Calculated properties

compound & space group & theory & result \\
\hline
Ag3TaSe4 & I-42m & DFT-HSE06 & calculated energy gap 1.59 eV \\
InSn$_2$Bi(101) surface & Pmmn & r²SCAN+rVV10 & E$_{surf}$ 0.54 J/m^2 \\
PtAg$_2$ & Cmcm & r²SCAN+rVV10 & theoretical density 14.05 g/cc; E$_{compound}$ − E$_{competing}$ phases 57 meV/atom; cohesive energy 4.15 eV atom⁻¹; DOS at the Fermi level 0.26 per eV per atom \\
Zn$_{15}$Ni$_{13}$Co$_2$O$_{30}$(OH)$_2$ & Cm & r²SCAN+U & calculated energy gap 1.69 eV \\